Calculated properties

r²SCAN run on Na2HoWO4(PO4) in Ibca finished: E_f = -2.8 eV per atom
r2SCAN+U run on K3Mn2Br2F5 in I4/mmm finished: E_f = -2.6 eV per atom
r²SCAN run on ScCoIn5 in P4/mmm finished: E_f = -0.2 eV per atom
r²SCAN run on Y8GeSe3S4 in R-3m finished: E_f = -2.1 eV per atom
r²SCAN run on Sr2CmOsO6 in P21/c finished: E_f = -2.6 eV per atom
r²SCAN run on Sr3Ag4Au2 in C2/m finished: E_f = -0.5 eV per atom
r²SCAN run on Ti5Ta5Si6 in Amm2 finished: E_f = -0.7 eV per atom
r2SCAN+rVV10 run on AgInBi in Immm finished: E_f = 0.1 eV per atom
r²SCAN run on KBrO4 (potassium perbromate) in Pnma finished: E_f = -0.4 eV per atom [expt.: formation enthalpy = -68.8 kcal/mol, or -0.4972 eV/atom (298 K)]
r²SCAN run on Na2MoTe4O12 in C2/c finished: E_f = -1.5 eV per atom
r²SCAN run on Y4Ga2Te in I-42d finished: E_f = -0.9 eV per atom
r²SCAN run on TiIrPtZn in F-43m finished: E_f = -0.8 eV per atom
r²SCAN run on Rh5Pd in Cmmm finished: E_f = 0.1 eV per atom
r2SCAN+rVV10 run on Sr2RhAs2 in C2/m finished: E_f = -1.0 eV per atom
r²SCAN run on Rb2SbB3O8 in P21/c finished: E_f = -2.3 eV per atom
r²SCAN run on Ca2Ni3Ge5 in Ibam finished: E_f = -0.5 eV per atom
r2SCAN+rVV10 run on Tl3InBr4 in I4/mmm finished: E_f = -0.9 eV per atom
r²SCAN run on AgAlSiO4 in R3c finished: E_f = -2.5 eV per atom
r²SCAN run on Ti3Si in I4/mmm finished: E_f = -0.4 eV per atom
r²SCAN run on Rb2Np2O7 in Imma finished: E_f = -2.9 eV per atom [expt.: Rb2Np2O7 (phase not stated): formation enthalpy = -2914 kJ/mol (298.15 K)]
r²SCAN run on KSeF6 in R-3m finished: E_f = -2.1 eV per atom
r²SCAN run on AgZnPO4 (silver zinc phosphate) in P21 finished: E_f = -1.8 eV per atom
r²SCAN run on Ca2Mg2PuN4 in C2/m finished: E_f = -1.2 eV per atom
r²SCAN run on TiIr5Ga4 in P4/mmm finished: E_f = -0.5 eV per atom
r²SCAN run on Ni9IrGe2 in P4/mmm finished: E_f = -0.1 eV per atom
r2SCAN+U run on Na3Ag3CoCl8 in R-3m finished: E_f = -1.3 eV per atom
r²SCAN run on Ba5Sr2Mg in Pmc21 finished: E_f = 0.0 eV per atom
r²SCAN run on Sr2InGa in P4/mmm finished: E_f = -0.5 eV per atom
r²SCAN run on Sr2Pt6GaB in R-3m finished: E_f = -0.8 eV per atom
r²SCAN run on LaPtCuSn2 in P21/m finished: E_f = -0.8 eV per atom
r2SCAN+U+rVV10 run on CsYCo2Br8 in C2/m finished: E_f = -1.3 eV per atom
r²SCAN run on Sc3PdC in Imma finished: E_f = -0.7 eV per atom